- otherwise H-passivated Si(001)-(2×1) surface, band of the bend of GeH bonded to Ge and Si (the lower in wavenumber of 2 such; one mode per cell) at the reacting site after the step GeH3* → GeH* + H2(g) (at the two atoms of one dimer (Ge-GeH3 and Ge-H)), 2.4 nm² cell: PBEsol (remark: not checked against measurements; the product may have lower forms; rough, from few k-points) infrared intensity (per cell, summed over both in-plane directions) 32 km/mol